DFT results

monoclinic IrCa3O6 [P21/c, monoclinic]
functional: r2SCAN
bandgap pressure coefficient α_P: -8.3 meV/GPa
computed volumetric deformation potential of the energy gap: 1.07 eV
computed logarithmic volume derivative of the minimum direct bandgap: 1.05 eV
relative change in magnetic moment per unit volumetric strain, (dM/M)/(dV/V): 0.10
hydrostatic bulk modulus: 129 GPa

monoclinic YCa2KBr8 [P2/m, monoclinic]
functional: r2SCAN+rVV10
E_form: -2.16 eV atom⁻¹

monoclinic TiTl2Br2Cl4 [C2/m, monoclinic]
functional: r2SCAN
r2SCAN E_g w/o SOC: 1.86 eV

monoclinic Rb6I3Br2Cl [C2/m, monoclinic]
functional: r2SCAN+rVV10
electron effective mass m_e* at 20° to [10−1]: 0.36 m_e
electron effective mass m_e* at 21° to [101]: 0.38 m_e
conduction-band effective mass along b: 0.39 m_e

tetragonal In3Pt4La2Si [P-4m2, tetragonal]
functional: r2SCAN
free-carrier plasma energy without interband screening: 4.15 eV
smallest eigenvalue of the unscreened plasma frequency tensor: 2.96 eV
energy of the lowest plasmon mode: 11.80 eV
plasmonic quality factor −ε_1/ε_2 at 633 nm: 0.31
α_s (opaque sample): 40 %
daylight transmittance of a 10 nm film: 34 %

cubic Cu4Li3F12 [Im-3, cubic]
functional: r2SCAN
imaginary part of the dielectric constant due to interband transitions at 3 eV: 0.34
imaginary part of the dielectric constant due to interband transitions at 5 eV: 0.65

C10H13CuN3O6 [P-1]
functional: r2SCAN+rVV10 shifted to the HSE06 gap
direct optical absorption onset E_onset at 1 μm⁻¹: 3.91 eV
computed absorption onset relative to the band gap: 0.32 eV
direct optical absorption onset E_onset at 10 μm⁻¹: 4.63 eV
α_direct at λ = 589 nm: 0.00 per μm
photovoltaic efficiency limit of a 0.5 μm film from direct optical transitions: 0.2 %

rhombohedral VSeS [R-3m, rhombohedral]
functional: r2SCAN+rVV10
plasma frequency ω_p: 1.42 eV
root-mean-square Fermi velocity: 2.18 ×10⁵ m/s
resistivity–mean free path product (ρλ): 83.5 ×10⁻¹⁶ Ω m²
plasma frequency along the direction where it is lowest: 0.28 eV
ω_p,max: 1.72 eV
ρ × λ (best axis): 58.2 ×10⁻¹⁶ Ω m²